Simulation summary

ordered Hf0.5Ti0.5SnS4 [P3m1, trigonal]
functional: LDA
remark: doubtful
conduction-band effective mass: 1.08 m_0

CsCl-type RhIn [Pm-3m]
functional: r2SCAN
DOS near EF (about ±0.2 eV): 0.584 states/eV per atom
average Fermi velocity: 3.918 10⁵ m/s

Nb2CSe2 [R-3m, rhombohedral], ε_biax = -1% in the (0001) plane
functional: r2SCAN+D3(BJ)
out-of-plane strain ε⊥ for the (0001) orientation: 0.768 %

Pd3Sn [P63/mmc, hexagonal], lattice parameters set to Ni3Sn values
functional: TM
DOS near EF (about ±0.2 eV): 0.262 states/eV per atom

Sb3TeS2 [P-3m1]
functional: M11
calculated electronic band gap: 3.2 eV

SrPbF6 (strontium hexafluoroplumbate) [R-3, rhombohedral]
functional: PBEsol
conduction-band effective mass: 0.93 m_0

pyrite-type TiO2 [Pa-3]
functional: G0W0+BSE
R(589 nm): 26.74 %
index of refraction at 589 nm: 3.142
lab value: TiO2 (anatase, I41/amd): refractive index 2.55 (visible)

ordered Mg0.5Zn0.5Se [P-6m2, hexagonal], ε = +3% along [0001], all other strain components zero
functional: PBEsol+D3(BJ)
E(ε) − E(0): 5.165 meV/atom
tension-positive uniaxial stress: 2.327 GPa

OsGa2 [Fddd, orthorhombic]
functional: SOGGA11-X
average volume per atom: 14 Å^3/atom

chalcopyrite zinc tin antimonide, ε_[100] = +1.5%, uniaxial
functional: LDA
E(ε) − E(0): 0.969 meV/atom
tension-positive uniaxial stress: 0.709 GPa

Zr2VSi2 [P4/mbm, tetragonal]
functional: r2SCAN
R(589 nm): 49.65 %
index of refraction at 589 nm: 3.209
589 nm extinction coefficient: 2.789
index of refraction at 193 nm: 2.323
193 nm extinction coefficient: 2.268

Zn6S2Te3Se [P1, triclinic], under 4 GPa
functional: r2SCANh
calculated lowest direct band-gap energy E_dir: 2.481 eV